DFT results

Q: What does r2SCAN+rVV10 give for Si(110):H with one H on every top-layer Si atom, after uptake of 4.8 HCl per nm² (cell area 1.25 nm²) (remark: a rebuilt layer, which a real surface needn't reach; from a provisional projection)?
A: The avg. ICOHP(Si–Si) of intact backbonds before modification (lifted surface Si bound to 2 added Cl) is -5.58 eV and the modified-surface mean ICOHP for the intact backbonds to Si at a lifted surface Si atom that binds 2 of the introduced Cl atoms is -5.67 eV.